Simulation summary

- TiPd7 (I4/mmm, no. 139), +1.2% biaxial strain in the (100) plane: DFT-PBEsol (remark: without LO-TO splitting) highest phonon wavenumber at q = 0 (without LO–TO splitting) 225 cm^-1
- Hf3NbCN3 (Pmm2, no. 25): DFT-PBEsol ΔH_f -1.55 eV/atom